{"formula": "non-crystalline Ga-Zn oxide of metal composition Ga:Zn = 2:1", "case": "O atom (neighbours Ga at 1.81 Å (which has 4 O), Ga at 1.84 Å (5 O), Zn at 2.06 Å (4 O); 3.53 Å from the defect) at an O vacancy (charge 0; the missing O was bonded to 2 Ga and 1 Zn; nearest metals Ga at 1.4 Å, Ga at 1.6 Å, Zn at 2.4 Å, Ga at 3.1 Å and Ga at 3.3 Å)", "xc": "LAK on r²SCAN geometries", "remark": "such values missed their lab check; a learned potential made the glass", "quadrupole coupling C_Q of ¹⁷O [MHz]": -4.36, "field-gradient asymmetry η": 0.85}
{"formula": "non-crystalline In-Ga oxide of metal composition In:Ga = 3:1", "case": "O atom (bonded to 2 In and 1 Ga; to 3 In and 1 Ga without the defect; 2.76 Å from the defect) at an O vacancy (charge +2; the missing O was bonded to 2 In and 1 Ga; nearest metals Ga at 2.0 Å, In at 2.5 Å, In at 3.0 Å, In at 3.2 Å and Ga at 3.4 Å)", "xc": "r²SCAN", "remark": "such values missed their lab check; a learned potential made the glass; includes a lasting rearrangement of the glass; the sign means little, as η is near 1", "quadrupole coupling C_Q of ¹⁷O [MHz]": 5.07, "field-gradient asymmetry η": 0.97}